{"formula": "2×1 reconstruction of Ge(100) saturated with one H per dimer atom, compared against amorphous HfO₂ carrying 6.7 OH per nm²", "case": "initial uptake of tetrakis(dimethylamido)hafnium with no inhibitor, p_precursor = 10 Pa", "xc": "transition-state theory on HSE06-D3(BJ)//r2SCAN+rVV10 (no better than guessing on published processes)", "remark": "r2SCAN+rVV10 missed its lab check on sticking probabilities; first steps on ideal surfaces, not a film's selectivity; one patch of a glass that a learned potential made; this approach missed its lab check on selectivity", "log10 uptake rate ratio (H-terminated Ge/HfO₂) at 150 °C": -1.3, "log10 uptake rate ratio (H-terminated Ge/HfO₂) at 250 °C": -2.3, "log10 uptake rate ratio (H-terminated Ge/HfO₂) at 350 °C": -2.9}